HSE06 run on Mg3Cd3STe5 (P3m1), neutral Te vacancy (site 3 of 5), 48-atom cell finished: calculated largest spacing between adjacent energy levels near the Fermi level = 1.565 eV, calculated gap between the highest occupied and lowest unoccupied levels = 1.565 eV
vdW-DF3-opt1 run on Sr4SSe3(110) surface (P2/c), film thickness 11.0 Å finished: E_vac − E_VBM = 4.87 eV
HSE12s run on gadolinium orthoaluminate perovskite(100) surface (Pnma), film thickness 5.3 Å finished: magnetic moment = 1.40 μ_B/atom
r2SCAN run on HgK2Rb2P2 (R-3m), S substitutional on P (S_P), 1/8 substitution (remark: doubtful) finished: net spin magnetisation per cell = 0.186 μB, largest local magnetic moment (spin contribution) = 0.003 μB
r²SCAN-L run on zinc orthosilicate-V, Cu substitutional on Si (Cu_Si), 1/4 substitution finished: net spin magnetisation per cell = 3 μB, largest local magnetic moment (spin contribution) = 0.865 μB
r2SCAN run on molybdenum mononitride (P31c), Zr substitutional on Mo (Zr_Mo) (site 1 of 2), 1/16 substitution finished: substitutional energy = -1.87 eV
PBEsol run on Al3Ag2La (P6/mmm) finished: mean density of states in a window of roughly ±0.4 eV centred on E_F = 0.327 states/eV per atom
HSE06 run on In2Sr3P4 (Pnnm) finished: calculated min. direct gap = 1.335 eV